Hf3Ti2Ge3 [P6_3/mcm] / DFT-PBEsol / shear modulus of elasticity: 90 GPa / Young's modulus (Y): 224 GPa
Zr2Cu2Ga3 [I4/mmm] / DFT-r2SCAN / cell volume per atom: 16 Å3/atom
Ca3MgGe2O8 [P21/c], (10-2) surface / DFT-r2SCAN / surface energy per unit area: 1.0 J m-2
(01-12)-oriented Ca2Pd3Ge surface [R-3m] / r2SCAN+rVV10 / surface energy per unit area: 1.2 J m-2
(211)-oriented MgZrGa2 surface [P4/mmm] / DFT-r2SCAN / surface energy per unit area: 1.3 J m-2
BiCd2O2(AsO4) [Cmc21] / DFT-HSE06 / computed VBM–CBM gap: 3.3 eV
MoN16S15F48 [Cm] / HSE06+D3 / net magnetization: 0.0 μB/atom
HfZrO4 [P2_1/c], zirconium on the hafnium site (Zr_Hf) / r2SCAN, against HSE06's band edges / donor energy level below the bottom of the conduction band: 4.98 eV / acceptor energy level EA measured from the top of the valence band: 4.95 eV / deepest defect transition level, from the nearer of the VBM and CBM: 0.42 eV
tetrarooseveltite (BiAsO4) / HSE06 with spin-orbit coupling where it matters, at 300 K / conduction-band DOS effective mass from HSE06: 1.82 mₑ
rutile MoO2 [P42/mnm] / r2SCAN+U / maximum local magnetic moment: 1.24 μB / spontaneous magnetization: 0.67 T / Fermi-level spin polarization magnitude: 100 % / magnetic energy difference ΔE = E_other − EFM (lowest-energy other order): 95 meV per magnetic atom
(11-20)-oriented YPd2Al3 surface [P6/mmm] / DFT-r2SCAN / electron work function: 4.2 eV
Ag2CdSnTe3S [Cm], silver self-interstitial (Ag_i) / a hydrogen-like model (on r2SCAN+rVV10's band mass) (remark: a hydrogen-like estimate) / donor energy level below the bottom of the conduction band: 0.01 eV / deepest defect transition level, from the nearer of the VBM and CBM: 0.01 eV
Sc5Ru4Au [P4/mmm] / DFT-PBEsol / net magnetization: 0.0 μB/atom
PbCl2-type BaBrCl / r2SCAN+rVV10 / net magnetization: 0.0 μB/atom
LiScB2O5 [P-1], neutral oxygen monovacancy (V_O), O-rich limit / DFT-HSE06 / formation energy E_f: 5.9 eV
V3CrC [C2/m] / OFR2 / ΔHf: -0.3 eV/atom
BaCu [P6_3/mmc] / r2SCAN+rVV10 (remark: another defect is cheaper) / lowest energy change on exchanging the positions of two dissimilar atoms: 2.71 eV
(0001)-oriented Rh3Sb2 surface [P-6m2], sites: 2 / RPA, on RPBE's structures / CO adsorption energy E_ads calculated within the random-phase approximation (RPA): -2.32 eV
(001)-oriented In5S7 surface [C2/m] / DFT-r2SCAN (remark: on the second side of (001), O next to In, H to S) / Ea(H2O* dissociation, r2SCAN): 1.13 eV / activation barrier Ea for dissociative adsorption of H2O(g) calculated with the r2SCAN functional: 0.47 eV / r2SCAN dissociative adsorption energy of H2O (adjacent fragments): 0.41 eV / r2SCAN saddle-point energy for H2O dissociation: 0.472 eV
(110)-oriented chalcopyrite MgGeAs2 surface, atoms: as cut / band alignment in G0W0 (on r2SCAN's bands) / G0W0 ionization potential: 5.60 eV / EA (G0W0): 4.00 eV
BaPd5 [P6/mmm] / DFT-r2SCAN / ρ_calc: 9.57 g/cc / signed distance to the hull of all other phases (positive above): -16 meV atom⁻¹ / cohesion energy: 4.11 eV/atom / density of states at the Fermi level: 0.91 per eV per atom [measured: density 9.66 g/cm³ (CaCu5 type, X-ray density, X-ray powder diffraction)]
(221)-oriented W3Al2C surface [P4_132] / DFT-r2SCAN / surface energy per unit area: 2.2 J m-2
Ta8Zn [I4/mmm] / r2SCAN+rVV10 / bulk modulus K: 196 GPa
CuIn2S3I [P1] / DFT-HSE06 / ΔHf: -0.6 eV/atom
ZrZn8Ge3Si4P16 [I-4] / r2SCANh / ΔHf: -0.4 eV/atom
Tc3Fe2Si3 [P6_3/mcm] / DFT-r2SCAN / cell volume per atom: 12 Å3/atom
Sc2SnO5 [Cmcm] / DFT-r2SCAN / computed VBM–CBM gap: 4.2 eV
BaAgP [P63/mmc] / r2SCAN+rVV10 / ρ_calc: 5.95 g/cc / signed distance to the hull of all other phases (positive above): -62 meV atom⁻¹ / cohesion energy: 3.87 eV/atom
CaY2BeO5 [Pnma] / DFT-r2SCAN / net magnetization: 0.0 μB/atom
TlSe-type TlInSe2 / r2SCAN+rVV10 / net magnetization: 0.0 μB/atom
(150)-oriented Ca2InN surface [Cmcm] / DFT-r2SCAN / electron work function: 3.0 eV
ScInS3 [P-1] / r2SCAN+rVV10 / sliding barrier ΔE_slide: 2.23 meV Å⁻² / interlayer sliding barrier (at the harder gap if there are two): 2.23 meV Å⁻²